First-principles data

reaction CH3CH* + O* → CH2CH* + OH* on the Mo(321) surface | harmonic transition-state theory on RPBE//rev-vdW-DF2 | log10 of the forward reaction rate per site in s⁻¹ at unit coverages and 200 °C 1.5 | log10 of the forward reaction rate per site in s⁻¹ at unit coverages and 300 °C 3.4 | log10 of the forward reaction rate per site in s⁻¹ at unit coverages and 400 °C 4.8 | log10 of the reverse reaction rate per site in s⁻¹ at unit coverages and 300 °C 4.0
reaction Ru(MeCp)2* + O* → Ru(MeCp)* + cyclo[C(CH3)(O)CHCHCHCH]* on Ru(0001) | harmonic transition-state theory on optB88-vdW//rev-vdW-DF2 (remark: the same calculation in rev-vdW-DF2 missed its lab check on barriers; only an estimate, as no saddle converged) | log10 of the forward reaction rate per site in s⁻¹ at unit coverages and 200 °C 4.6 | log10 of the forward reaction rate per site in s⁻¹ at unit coverages and 300 °C 6.1 | log10 of the forward reaction rate per site in s⁻¹ at unit coverages and 400 °C 7.1 | log10 of the reverse reaction rate per site in s⁻¹ at unit coverages and 300 °C -1.3